Simulation summary

| Formula | Symmetry | Functional | Result |
|---|---|---|---|
| LiMg2HgF8 | Cmmm | r²SCAN | electron DOS effective mass 15 m₀; NC (300 K) 1.4e+21 cm⁻³; energy distance to the next-lowest conduction band with the same spin orientation 4.24 eV; mh* 1.7 m₀; m*_DOS,h 8.8 m₀; valence band effective density of states Nv at 300 K 6.6e+20 cm⁻³ |
| As1 K4 Na2 P1 | No. 187 | r²SCAN+rVV10 | electron DOS effective mass 0.17 m₀; NC (300 K) 1.7e+18 cm⁻³; energy offset of the second conduction band from the first 2.14 eV; mh* 2.8 m₀; m*_DOS,h 4.3 m₀; valence band effective density of states Nv at 300 K 2.2e+20 cm⁻³ |
| Fe1 Li1 Rb1 Se2 | No. 119 | r²SCAN | electron DOS effective mass 13 m₀; NC (300 K) 1.2e+21 cm⁻³; energy distance to the next-lowest conduction band with the same spin orientation 0.03 eV; mh* 8.9 m₀; m*_DOS,h 9.3 m₀; valence band effective density of states Nv at 300 K 7.1e+20 cm⁻³ |
| Cl8 Pb2 Sn1 | No. 12 | r²SCAN+rVV10 | electron DOS effective mass 3.2 m₀; NC (300 K) 1.5e+20 cm⁻³; energy offset of the second conduction band from the first 1.40 eV; mh* 3.7 m₀; m*_DOS,h 8.6 m₀; valence band effective density of states Nv at 300 K 6.4e+20 cm⁻³ |
| B1 Eu1 O4 Sr1 | No. 62 | r²SCAN | electron DOS effective mass 8.5 m₀; NC (300 K) 6.2e+20 cm⁻³; energy distance to the next-lowest conduction band with the same spin orientation 0.00 eV; ΔE from CBM to opposite-spin CBM 3.27 eV; mh* 7.4 m₀; m*_DOS,h 4.6 m₀ |
| Ca1 O4 Re1 | No. 60 | r²SCAN | electron DOS effective mass 2.5 m₀; NC (300 K) 1e+20 cm⁻³; energy distance to the next-lowest conduction band with the same spin orientation 0.00 eV; ΔE from CBM to opposite-spin CBM 0.22 eV; mh* 3.8 m₀; m*_DOS,h 5.5 m₀ |
| C₁₆H₁₆ClNO₂ | No. 2 | r²SCAN+rVV10 | electron DOS effective mass 9.5 m₀; NC (300 K) 7.4e+20 cm⁻³; energy offset of the second conduction band from the first 0.03 eV; mh* 7.3 m₀; m*_DOS,h 4.7 m₀; valence band effective density of states Nv at 300 K 2.5e+20 cm⁻³ |
| Y2MgCoO6 | P21/c | r²SCAN+U | electron DOS effective mass 4.3 m₀; NC (300 K) 2.2e+20 cm⁻³; energy distance to the next-lowest conduction band with the same spin orientation 0.07 eV; mh* 7.2 m₀; m*_DOS,h 7.8 m₀; valence band effective density of states Nv at 300 K 5.4e+20 cm⁻³ |
| C₁₄H₁₂ClNO₂S | No. 2 | r²SCAN+rVV10 | electron DOS effective mass 3.1 m₀; NC (300 K) 1.4e+20 cm⁻³; energy offset of the second conduction band from the first 0.22 eV; mh* 10 m₀; m*_DOS,h 6.5 m₀; valence band effective density of states Nv at 300 K 4.2e+20 cm⁻³ |
| cobalt(II) tantalate | No. 150 | r²SCAN+U | electron DOS effective mass 6.2 m₀; NC (300 K) 3.9e+20 cm⁻³; energy distance to the next-lowest conduction band with the same spin orientation 0.05 eV; ΔE from CBM to opposite-spin CBM 0.01 eV; mh* 9.5 m₀; m*_DOS,h 9.6 m₀ |
| Hf2 N2 O1 | No. 1 | r²SCAN | electron DOS effective mass 0.71 m₀; NC (300 K) 1.5e+19 cm⁻³; energy offset of the second conduction band from the first 0.52 eV; mh* 2.0 m₀; m*_DOS,h 3.6 m₀; valence band effective density of states Nv at 300 K 1.7e+20 cm⁻³ |
| Ba1 Cl4 Pb1 | No. 123 | r²SCAN+rVV10 | electron DOS effective mass 0.50 m₀; NC (300 K) 8.7e+18 cm⁻³; energy offset of the second conduction band from the first 1.56 eV; mh* 1.5 m₀; m*_DOS,h 2.3 m₀; valence band effective density of states Nv at 300 K 9e+19 cm⁻³ |
| C17H23NO4 | P1 | r²SCAN+rVV10 | electron DOS effective mass 3.0 m₀; NC (300 K) 1.3e+20 cm⁻³; energy offset of the second conduction band from the first 0.34 eV; mh* 31 m₀; m*_DOS,h 17 m₀; valence band effective density of states Nv at 300 K 1.8e+21 cm⁻³ |
| S12 Si3 Tb4 | No. 14 | r²SCAN | electron DOS effective mass 2.2 m₀; NC (300 K) 8.3e+19 cm⁻³; energy offset of the second conduction band from the first 0.00 eV; mh* 3.3 m₀; m*_DOS,h 4.3 m₀; valence band effective density of states Nv at 300 K 2.2e+20 cm⁻³ |
| MgCdSeS | R3m | r²SCAN+rVV10 | electron DOS effective mass 0.18 m₀; NC (300 K) 1.9e+18 cm⁻³; energy offset of the second conduction band from the first 1.91 eV; mh* 0.85 m₀; m*_DOS,h 2.2 m₀; valence band effective density of states Nv at 300 K 8e+19 cm⁻³ |
| As4 H10 Mg1 O16 | No. 2 | r²SCAN+rVV10 | electron DOS effective mass 0.50 m₀; NC (300 K) 9e+18 cm⁻³; energy offset of the second conduction band from the first 1.69 eV; mh* 9.2 m₀; m*_DOS,h 9.1 m₀; valence band effective density of states Nv at 300 K 6.9e+20 cm⁻³ |
| Br8 Cd1 Li3 Tl3 | No. 166 | r²SCAN+rVV10 | electron DOS effective mass 0.42 m₀; NC (300 K) 6.8e+18 cm⁻³; energy offset of the second conduction band from the first 0.78 eV; mh* 0.74 m₀; m*_DOS,h 1.2 m₀; valence band effective density of states Nv at 300 K 3.2e+19 cm⁻³ |
| rock-salt BaO | Fm-3m | r²SCAN+rVV10 | electron DOS effective mass 1.2 m₀; NC (300 K) 3.2e+19 cm⁻³; energy offset of the second conduction band from the first 4.25 eV; mh* 1.0 m₀; m*_DOS,h 3.7 m₀; valence band effective density of states Nv at 300 K 1.8e+20 cm⁻³ |
| Ca3 Mn1 N3 | No. 63 | r²SCAN | electron DOS effective mass 1.9 m₀; NC (300 K) 6.6e+19 cm⁻³; energy distance to the next-lowest conduction band with the same spin orientation 0.39 eV; mh* 1.6 m₀; m*_DOS,h 3.0 m₀; valence band effective density of states Nv at 300 K 1.3e+20 cm⁻³ |
| Hf1 Sr2 Te4 | No. 55 | r²SCAN+rVV10 | electron DOS effective mass 1.0 m₀; NC (300 K) 2.5e+19 cm⁻³; energy offset of the second conduction band from the first 0.00 eV; mh* 0.49 m₀; m*_DOS,h 0.47 m₀; valence band effective density of states Nv at 300 K 8.1e+18 cm⁻³ |
| Cs3 Fe1 Se3 | No. 64 | r²SCAN+rVV10 | electron DOS effective mass 12 m₀; NC (300 K) 1e+21 cm⁻³; energy distance to the next-lowest conduction band with the same spin orientation 0.00 eV; mh* 6.1 m₀; m*_DOS,h 4.8 m₀; valence band effective density of states Nv at 300 K 2.7e+20 cm⁻³ |
| Hf1 S1 Se1 | No. 156 | r²SCAN+rVV10 | electron DOS effective mass 2.1 m₀; NC (300 K) 7.5e+19 cm⁻³; energy offset of the second conduction band from the first 2.60 eV; mh* 0.41 m₀; m*_DOS,h 1.1 m₀; valence band effective density of states Nv at 300 K 2.8e+19 cm⁻³ |
| Cl4 I2 Mo1 Tl2 | No. 12 | r²SCAN+U+rVV10 | electron DOS effective mass 2.9 m₀; NC (300 K) 1.3e+20 cm⁻³; energy distance to the next-lowest conduction band with the same spin orientation 1.17 eV; mh* 1.0 m₀; m*_DOS,h 2.1 m₀; valence band effective density of states Nv at 300 K 7.5e+19 cm⁻³ |
| Ba1 Se3 Sr1 Zn1 | No. 62 | r²SCAN+rVV10 | electron DOS effective mass 0.54 m₀; NC (300 K) 1e+19 cm⁻³; energy offset of the second conduction band from the first 0.01 eV; mh* 1.1 m₀; m*_DOS,h 1.6 m₀; valence band effective density of states Nv at 300 K 5e+19 cm⁻³ |